First-principles data

compound; system; functional; shortest F-Ir distance [Å]; Bader charge of the F solute [e]; expansion normal to the boundary, relative to the clean one [Å]
F impurity in the coherent twin boundary (Σ3 [1-10](111) symmetric tilt) of FCC Ir; occupying Ir lattice sites, 3.12 solutes per nm²; r2SCAN; 2.39; -0.67; -0.03